Simulation summary

| Compound | System | Method | Remark | Result |
|---|---|---|---|---|
| amorphous Al<sub>2</sub>O<sub>3</sub> film on amorphous InGaZnO<sub>4</sub> | Al atom (bonded to 4 O at 1.74 to 1.81 Å; 3.0 Å from the defect's centre; 1.3 Å into the amorphous Al2O3 from the interface) at an O vacancy (charge +2; 2.0 Å into the amorphous Al2O3 from the interface) in a stack | PBEsol ΔSCF on HSE06 geometries | atoms' shifts narrowly missed their lab check; one small model of the interface; includes a wider rearrangement of the stack; the frozen core made Al's shifts 12% off in test molecules | final-state relaxation contribution to the Al 2p BE shift vs. the same atom with no defect -0.01 eV |
| clean RuAl(110) | C atom (bonded to 3 H and N, and to Ru of the surface; one of 4 alike) of intact adsorbed Ta(NMe2)5, adsorption density 1.00 nm⁻² | r2SCAN+rVV10 | at best metastable, as a reacted form is lower | shortest C–H bond length 1.10 Å; longest C–H bond 1.12 Å; bond distance R(C–N) 1.45 Å; C–Ru(surf) bond length 2.57 Å; height relative to the topmost heavy atom of the surface before adsorption 2.6 Å |